First-principles data

DD-RSH-CAM run on orthorhombic silicon carbodiimide nitride (Si2CN4) in Aea2, N-site Se (Se_N), site 8b, first coordination shell 1 × C, average site–C distance 1.21 Å finished: d_NN(Se–C) at q = +1 = 1.77 Å, off-centre displacement of the Se atom at charge +1 = 0.93 Å, d_NN(Se–C) at q = 0 = 1.89 Å, off-centre displacement of the Se atom at charge 0 = 0.80 Å, d_NN(Se–Si) at q = -1 = 2.13 Å, off-centre displacement of the Se atom at charge -1 = 0.90 Å